First-principles data

Q: What does r2SCAN+rVV10 give for polar orthorhombic (Pca21) ZrO2 with 12.5% Ge on the cation sites, the dopants filling adjacent cation planes in turn, normal to the a axis (stress-free, Zr28Ge4O64 cell, uniform polarization reversal with oxygen crossing the cation planes, through Pbcm) (remark: not checked against measurements)?
A: The switching barrier is 167.3 meV per formula unit, the energy of the reversed state relative to the start, with the dopants left in place is 2.4 meV per formula unit and the spontaneous polarization (half the charge switched along c) is 84.2 μC/cm².

Task: estimate the HSE06 on r2SCAN+rVV10 geometries result for barium-doped HfO2 in the polar Pca2_1 phase, Ba on 3.12% of cation sites with compensating V_O on 1.56% of O sites ((111) film at -1% biaxial strain, one quasi-random Hf31BaO63 cell, uniform polarization reversal with the polar and spacer layers swapping roles) (remark: not checked against measurements; the saddle didn't fully converge; the band's highest image may be no saddle).
Answer: switching barrier 66.8 meV per formula unit

Q: What does DFT-LDA give for wurtzite GaN with Sc on 25% of the cation sites, with the dopants filling whole columns along c (stress-free, Ga36Sc12N48 cell, lowest unconstrained path found for polarization reversal in 48 formula units) (remark: not checked against measurements)?
A: The switching barrier is 97.9 meV per formula unit.

Q: What does r²SCAN give for lanthanum-doped ZrO2 in the polar Pca2_1 phase, La on 6.25% of cation sites with compensating V_O on 1.56% of O sites (stress-free, one quasi-random Zr30La2O63 cell, uniform polarization reversal with the polar and spacer layers swapping roles) (remark: not checked against measurements)?
A: The switching barrier is 34.6 meV per formula unit, the energy of the reversed state relative to the start, with the dopants left in place is 24.9 meV per formula unit and the spontaneous polarization (half the charge switched along c) is 42.4 μC/cm².

Q: What does r²SCAN give for polar orthorhombic (Pca21) HfO2 with Zr on 75% of the cation sites, with the dopants filling adjacent cation planes in turn, normal to the polar phase's a axis (stress-free, Zr24Hf8O64 cell, lowest unconstrained path found for polarization reversal in 32 formula units) (remark: not checked against measurements)?
A: The switching barrier is 49.2 meV per formula unit.

Q: What does r²SCAN give for wurtzite GaN with hafnium substituted on 6.25% of cation sites and a compensating cation-vacancy concentration of 2.08% of cation sites (stress-free, one quasi-random Ga44Hf3N48 cell, lowest unconstrained path found for polarization reversal in 48 formula units) (remark: not checked against measurements)?
A: The switching barrier is 100.1 meV per formula unit.

Q: What does r²SCAN give for Si-substituted Pca2₁ Hf0.5Zr0.5O2, 3.12% of cation sites (stress-free, one quasi-random Zr16Hf15SiO64 cell, uniform polarization reversal with the polar and spacer layers swapping roles) (remark: not checked against measurements; another path to the same state is lower)?
A: The switching barrier is 54.3 meV per formula unit.

Q: What does r²SCAN give for polar orthorhombic (Pca21) HfO2 with Si on 3.12% of the cation sites and uncompensated vacancies on 1.56% of the O sites (stress-free, one quasi-random Hf31SiO63 cell, lowest unconstrained path found for polarization reversal in 32 formula units) (remark: not checked against measurements; the saddle is unconfirmed; a path that begins at a vacancy wasn't tried)?
A: The switching barrier is 62.2 meV per formula unit.

Task: estimate the HSE06 on r2SCAN+rVV10 geometries result for magnesium-doped ZrO2 in the polar Pca2_1 phase, Mg on 3.12% of cation sites with compensating V_O on 1.56% of O sites ((001) film at 0% biaxial strain, one quasi-random Zr31MgO63 cell, uniform polarization reversal with oxygen crossing the cation planes, through Pbcm) (remark: not checked against measurements).
Answer: switching barrier 157.5 meV per formula unit

Task: estimate the r2SCAN+rVV10 result for C-substituted Pca2₁ Hf0.5Zr0.5O2, 6.25% of cation sites (stress-free, one quasi-random Hf15Zr15C2O64 cell, uniform polarization reversal through the tetragonal structure) (remark: not checked against measurements; the tetragonal structure is distorted).
Answer: switching barrier 121.7 meV per formula unit, energy of the reversed state relative to the start, with the dopants left in place -2.5 meV per formula unit and spontaneous polarization (half the charge switched along c) 50.2 μC/cm²

Task: estimate the r²SCAN result for wurtzite Al0.75Sc0.25N carrying Mg on the cation sublattice at 4.17% site occupancy and O on the anion sublattice at 4.17% site occupancy (stress-free, one quasi-random Al34Sc12Mg2N46O2 cell, lowest unconstrained path found for polarization reversal in 48 formula units) (remark: not checked against measurements).
Answer: switching barrier 71.3 meV per formula unit

Task: estimate the r2SCAN+rVV10 result for iron-doped HfO2 in the polar Pca2_1 phase, Fe on 18.8% of cation sites with compensating V_O on 4.69% of O sites (stress-free, one quasi-random Hf26Fe6O61 cell, uniform polarization reversal with oxygen crossing the cation planes, through Pbcm) (remark: not checked against measurements; an electronic state is unsure).
Answer: switching barrier 165.7 meV per formula unit, energy of the reversed state relative to the start, with the dopants left in place 11.9 meV per formula unit and spontaneous polarization (half the charge switched along c) 74.5 μC/cm²

Task: estimate the HSE06 on r2SCAN+rVV10 geometries result for o-HfO2 (Pca2₁, polar) ((001) film at +1% biaxial strain, uniform polarization reversal through the tetragonal structure) (remark: not checked against measurements).
Answer: switching barrier 83.3 meV per formula unit

Task: estimate the GGA-PBEsol result for Sn-substituted Pca2₁ ZrO2, 3.12% of cation sites (stress-free, one quasi-random Zr31SnO64 cell, lowest unconstrained path found for polarization reversal in 32 formula units) (remark: not checked against measurements).
Answer: switching barrier 38.2 meV per formula unit

Task: estimate the GGA-PBEsol result for scandium-doped wurtzite GaN, 41.7% of cation sites, column-ordered along the c direction (stress-free, Ga28Sc20N48 cell, lowest unconstrained path found for polarization reversal in 48 formula units) (remark: not checked against measurements).
Answer: switching barrier 77.8 meV per formula unit

Task: estimate the r²SCAN result for aluminum-doped ZrO2 in the polar Pca2_1 phase, Al on 6.25% of cation sites with compensating V_O on 1.56% of O sites ((111) film at -1% biaxial strain, one quasi-random Zr30Al2O63 cell, lowest unconstrained path found for polarization reversal in 32 formula units) (remark: not checked against measurements; the polar phase is strongly distorted).
Answer: switching barrier 14.6 meV per formula unit

Task: estimate the HSE06 on r2SCAN+rVV10 geometries result for polar orthorhombic (Pca21) Hf0.5Zr0.5O2 with Ce on 6.25% of the cation sites (stress-free, one quasi-random Hf15Zr15Ce2O64 cell, uniform polarization reversal with oxygen crossing the cation planes, through Pbcm) (remark: not checked against measurements).
Answer: switching barrier 177.7 meV per formula unit

Q: What does r2SCAN+rVV10 give for polar orthorhombic (Pca21) Hf0.5Zr0.5O2 ((001) film at +1% biaxial strain, one quasi-random Hf16Zr16O64 cell, uniform polarization reversal through the tetragonal structure) (remark: not checked against measurements)?
A: The switching barrier is 63.1 meV per formula unit and the spontaneous polarization (half the charge switched along c) is 50.2 μC/cm².

Task: estimate the HSE06 on r2SCAN+rVV10 geometries result for wurtzite Al0.75Sc0.25N with germanium substituted on 18.8% of cation sites and a compensating cation-vacancy concentration of 6.25% of cation sites (stress-free, one quasi-random Al24Sc12Ge9N48 cell, uniform polarization reversal through the layered hexagonal structure) (remark: not checked against measurements).
Answer: switching barrier 161.6 meV per formula unit

Q: What does GGA-PBEsol give for polar orthorhombic (Pca21) Hf0.5Zr0.5O2 with Ga on 6.25% of the cation sites and compensating vacancies on 1.56% of the O sites ((001) film at -3% biaxial strain, one quasi-random Hf15Zr15Ga2O63 cell, uniform polarization reversal with oxygen crossing the cation planes, through Pbcm) (remark: not checked against measurements)?
A: The switching barrier is 100.7 meV per formula unit, the energy of the reversed state relative to the start, with the dopants left in place is 8.9 meV per formula unit and the spontaneous polarization (half the charge switched along c) is 68.9 μC/cm².

Task: estimate the DFT-LDA result for wurtzite ZnO with Li on 4.17% of the cation sites and In on 4.17% of the cation sites (stress-free, one quasi-random Zn44Li2In2O48 cell, uniform polarization reversal through the layered hexagonal structure) (remark: not checked against measurements).
Answer: switching barrier 103.8 meV per formula unit, energy of the reversed state relative to the start, with the dopants left in place 0.6 meV per formula unit and spontaneous polarization (half the charge switched along c) 86.8 μC/cm²

Q: What does r2SCAN+rVV10 give for wurtzite AlN with 16.7% Lu on the cation sublattice ((0001) film at +1% biaxial strain, one quasi-random Al40Lu8N48 cell, uniform polarization reversal through the layered hexagonal structure) (remark: not checked against measurements)?
A: The switching barrier is 312.9 meV per formula unit, the energy of the reversed state relative to the start, with the dopants left in place is 2.4 meV per formula unit and the spontaneous polarization (half the charge switched along c) is 116.5 μC/cm².

Q: What does HSE06 on r2SCAN+rVV10 geometries give for Ce-substituted Pca2₁ HfO2, 6.25% of cation sites ((111) film at +1% biaxial strain, one quasi-random Hf30Ce2O64 cell, uniform polarization reversal with oxygen crossing the cation planes, through Pbcm) (remark: not checked against measurements)?
A: The switching barrier is 201.0 meV per formula unit.

Task: estimate the DFT-LDA result for polar orthorhombic (Pca21) HfO2 with uncompensated vacancies on 3.12% of the O sites ((001) film at 0% biaxial strain, Hf32O62 cell, uniform polarization reversal with the polar and spacer layers swapping roles) (remark: not checked against measurements).
Answer: switching barrier 80.3 meV per formula unit, energy of the reversed state relative to the start, with the dopants left in place 11.8 meV per formula unit and spontaneous polarization (half the charge switched along c) 57.8 μC/cm²

Task: estimate the HSE06 on r2SCAN+rVV10 geometries result for polar orthorhombic HfO2 whose cation sites are 12.5% La and 6.25% Ce, with 3.12% of the O sites vacant to compensate (stress-free, one quasi-random Hf26La4Ce2O62 cell, lowest unconstrained path found for polarization reversal in 32 formula units) (remark: not checked against measurements; the polar phase is strongly distorted).
Answer: switching barrier 17.2 meV per formula unit

Q: What does r2SCAN+rVV10 give for polar Pca2₁ Hf0.5Zr0.5O2 with cation-site fractions of 12.5% Y and 12.5% Nb (stress-free, one quasi-random Hf12Zr12Y4Nb4O64 cell, uniform polarization reversal through the tetragonal structure) (remark: not checked against measurements)?
A: The switching barrier is 33.9 meV per formula unit, the energy of the reversed state relative to the start, with the dopants left in place is -4.0 meV per formula unit and the spontaneous polarization (half the charge switched along c) is 53.0 μC/cm².

Q: What does r2SCAN+rVV10 give for Zn and Ti co-doped wurtzite AlN (4.17% and 4.17% of cation sites, respectively) (stress-free, one quasi-random Al44Zn2Ti2N48 cell, lowest unconstrained path found for polarization reversal in 48 formula units) (remark: not checked against measurements)?
A: The switching barrier is 87.7 meV per formula unit.

Task: estimate the r²SCAN result for gallium-doped ZrO2 in the polar Pca2_1 phase, Ga on 6.25% of cation sites with compensating V_O on 1.56% of O sites (stress-free, one quasi-random Zr30Ga2O63 cell, uniform polarization reversal with the polar and spacer layers swapping roles) (remark: not checked against measurements).
Answer: switching barrier 26.9 meV per formula unit, energy of the reversed state relative to the start, with the dopants left in place 20.8 meV per formula unit and spontaneous polarization (half the charge switched along c) 40.9 μC/cm²

Q: What does HSE06 on r2SCAN+rVV10 geometries give for calcium-doped ZrO2 in the polar Pca2_1 phase, Ca on 3.12% of cation sites with compensating V_O on 1.56% of O sites ((111) film at +3% biaxial strain, one quasi-random Zr31CaO63 cell, uniform polarization reversal with the polar and spacer layers swapping roles) (remark: not checked against measurements)?
A: The switching barrier is 12.9 meV per formula unit.

Task: estimate the r2SCAN+rVV10 result for polar orthorhombic Hf0.5Zr0.5O2 whose cation sites are 6.25% Al and 6.25% Ga, with 3.12% of the O sites vacant to compensate (stress-free, one quasi-random Hf14Zr14Al2Ga2O62 cell, lowest unconstrained path found for polarization reversal in 32 formula units) (remark: not checked against measurements; the polar phase is strongly distorted).
Answer: switching barrier 74.1 meV per formula unit

Task: estimate the HSE06 on r2SCAN+rVV10 geometries result for wurtzite Ga0.75Sc0.25N with 12.5% La on the cation sublattice (stress-free, one quasi-random Ga30Sc12La6N48 cell, lowest unconstrained path found for polarization reversal in 48 formula units) (remark: not checked against measurements).
Answer: switching barrier 42.9 meV per formula unit

Task: estimate the r2SCAN+rVV10 result for wurtzite AlN with Hf on 4.17% of the cation sites and C on 4.17% of the anion sites (stress-free, one quasi-random Al46Hf2C2N46 cell, lowest unconstrained path found for polarization reversal in 48 formula units) (remark: not checked against measurements).
Answer: switching barrier 82.5 meV per formula unit